{"formula": "Sr2AlO3Br", "sg": "P2_1/c", "xc": "HSE06", "theoretical direct gap E_g^dir [eV]": 5.18}
{"formula": "KCdAs", "sg": "P4/nmm", "xc": "HSE06", "theoretical direct gap E_g^dir [eV]": 0.90, "theoretical band gap including spin-orbit coupling [eV]": 0.79}
{"formula": "BiTa3O9", "sg": "P21/m", "xc": "HSE06", "theoretical direct gap E_g^dir [eV]": 4.29}
{"formula": "Bi2(SeO3)3", "sg": "Pnma", "xc": "HSE06", "theoretical direct gap E_g^dir [eV]": 4.73, "theoretical band gap including spin-orbit coupling [eV]": 4.14}
{"formula": "Ti(CO3)2", "sg": "P21/c", "xc": "HSEsol", "theoretical direct gap E_g^dir [eV]": 3.54, "crystal density [g/cm³]": 2.59, "energy above the lowest-energy combination of other phases [meV per atom]": -7}
{"formula": "Nb9VO25", "sg": "I-4", "xc": "HSE06", "theoretical direct gap E_g^dir [eV]": 3.74, "theoretical band gap including spin-orbit coupling [eV]": 3.54}
{"formula": "CaRhAgH6 (calcium rhodium silver hydride)", "sg": "F-43m", "xc": "HSE06", "theoretical direct gap E_g^dir [eV]": 4.64}
{"formula": "Sb2OSe2", "sg": "C2/m", "xc": "HSE06+D3", "theoretical direct gap E_g^dir [eV]": 1.31, "theoretical band gap including spin-orbit coupling [eV]": 1.19, "crystal density [g/cm³]": 6.26, "energy above the lowest-energy combination of other phases [meV per atom]": 8}